NiAs-type TiS, uniaxial [1-100] strain of -2.4% | WC | density of electronic states g(E) within roughly 0.2 eV on either side of the Fermi level: 0.572 states/eV per atom | mean Fermi speed: 2.698 10⁵ m/s
tetragonal CuLuYO$_2$ (I4mm) | PBEsol | density of electronic states g(E) within roughly 0.2 eV on either side of the Fermi level: 0.213 states/eV per atom | modulus of rigidity (Hill average): 30.92 GPa | VRH Young's modulus: 82.76 GPa | elastic modulus C$_{11}$: 151.1 GPa | elastic modulus C$_{12}$: 77.62 GPa | elastic modulus C$_{13}$: 44.32 GPa
cubic Cu$_3$Ta (Pm-3m) | PBEsol | density of electronic states g(E) within roughly 0.2 eV on either side of the Fermi level: 1.490 states/eV per atom | mean Fermi speed: 2.396 10⁵ m/s
tetragonal AgY$_2$Mg (P4mm) | PBEsol | density of electronic states g(E) within roughly 0.2 eV on either side of the Fermi level: 1.254 states/eV per atom | mean Fermi speed: 2.457 10⁵ m/s | modulus of rigidity (Hill average): 19.71 GPa | VRH Young's modulus: 52.51 GPa | elastic modulus C$_{11}$: 72.91 GPa | elastic modulus C$_{12}$: 40.48 GPa
cubic RhRuHf$_2$ (Fm-3m) | WC | density of electronic states g(E) within roughly 0.2 eV on either side of the Fermi level: 0.763 states/eV per atom | mean Fermi speed: 4.006 10⁵ m/s
CuRh3 (P4/mmm), on the lattice of IrRh3 | PBEsol | density of electronic states g(E) within roughly 0.2 eV on either side of the Fermi level: 1.109 states/eV per atom | mean Fermi speed: 3.622 10⁵ m/s | direction-averaged Drude plasma frequency: 6.395 eV | in-plane Drude plasma frequency: 6.750 eV | c-axis unscreened plasma energy: 5.618 eV | orientation-averaged ρλ product: 6.113 10⁻¹⁶ Ω m²
hexagonal Ni$_3$Si (P6$_3$/mmc) | r2SCAN-L | density of electronic states g(E) within roughly 0.2 eV on either side of the Fermi level: 0.639 states/eV per atom | energy difference ΔE with respect to the Pm-3m phase: 28.15 meV per atom
1T-TiSe$_2$ (P-3m1) | HSE06+D3(BJ) | density of electronic states g(E) within roughly 0.2 eV on either side of the Fermi level: 0.151 states/eV per atom | mean Fermi speed: 3.828 10⁵ m/s